Simulation summary

## monoclinic calcium phosphide CaP4(001) slab (space group #14), outermost layer a half-occupied layer of P, subsurface P and P, from the bulk band edges
r²SCAN results
electron affinity: 4.67 eV

## hexagonal barium palladium telluride BaPdTe(10-11) slab (space group #194), outermost layer a half-occupied layer of Ba, subsurface Pd, from the bulk band edges
r2SCAN+rVV10 results
electron affinity: 2.03 eV

## BaCaCuO3 (space group C2/m), (100) surface, ending in BaCaO2 over Cu2O2, from the bulk band edges
r²SCAN results
electron affinity: 1.37 eV

## monoclinic zinc manganese tantalum oxide Zn2MnTa2O8(110) slab (space group #15), outermost layer Zn (out of ZnO), subsurface O, O (out of ZnO) and Mn, from the bulk band edges
r2SCAN+U results
electron affinity: 2.46 eV